Calculated properties

* Ti2Co4InAl [P4/mmm]: LDA (remark: doubtful: it includes the strain energy of another functional's geometry) E_form -0.40 eV/atom
* Re3S5Se [P3m1]: TM (remark: doubtful: it includes the strain energy of another functional's geometry) E_form -0.28 eV/atom
* Y6RuO12 [R-3]: r2SCAN E_form -3.34 eV/atom
* V5Al2C3 [R-3m]: r²SCAN+D3(BJ)-ATM (remark: doubtful: it includes the strain energy of another functional's geometry) E_form -0.64 eV/atom
* Cu2PbAs2 [I-42d]: MS2 E_form 0.27 eV/atom
* TiFeNi2 [I4/mmm]: r2SCAN (remark: doubtful) E_form -0.29 eV/atom
* ordered Sr0.5Ca0.5Bi3 [Cmmm], ordered Cmmm structure: r2SCAN (remark: doubtful: it includes the strain energy of another functional's geometry) E_form -0.43 eV/atom
* Ta2Ag3 [I4/mmm]: r2SCAN E_form 0.34 eV/atom
* ordered Sc2Te0.75Se0.25 [Amm2]: r2SCAN E_form -0.92 eV/atom
* Mn3Al2B2 [Cmmm], FM state: LDA (remark: doubtful: it includes the strain energy of another functional's geometry) E_form -0.44 eV/atom
* stannite-type Cu2HgSnTe4: PET-OMat-S (machine-learned potential) E_form -0.16 eV/atom
* MoPdSi [Pnma]: MACE-MPA-0 (machine-learned potential) (remark: doubtful: it relaxed to a cell whose proportions differ from the given one's by over 8%) E_form -0.47 eV/atom
* FeZnPb2O6 [R3]: r2SCAN E_form -1.24 eV/atom
* Al3B3Sb4As2 [P3m1]: PET-OMat-S (machine-learned potential) E_form 0.22 eV/atom
* InAl4As4Sb [R3m]: WC (remark: doubtful: it includes the strain energy of another functional's geometry) E_form -0.32 eV/atom
* Ru8Si [I4/mmm]: PBEsol E_form 0.00 eV/atom
* Hg3Ga2O6 [R-3c]: r2SCAN E_form -0.86 eV/atom
* TiNb4C4 [I4/m]: HSE06 (remark: doubtful: it includes the strain energy of another functional's geometry) E_form -0.80 eV/atom
* Al4Nb3C6 [R-3m]: r2SCAN E_form -0.43 eV/atom
* Mg2Cu [P-3m1]: HSE06 (remark: doubtful: it includes the strain energy of another functional's geometry) E_form 0.10 eV/atom; vs measured: Mg2Cu (Fddd): formation enthalpy = -6.95 kcal/mol (298 K)
* TiHfIn [P4/nmm]: SG4 E_form 0.01 eV/atom
* C6H8N2O2Te [P21/c]: rVV10 E_form -0.15 eV/atom
* PtCuO4 [I41md]: HSE06 (remark: doubtful) E_form -0.22 eV/atom
* Ca2Ir4InGe3 [P-4m2]: mBEEF (remark: doubtful: it includes the strain energy of another functional's geometry) E_form -0.60 eV/atom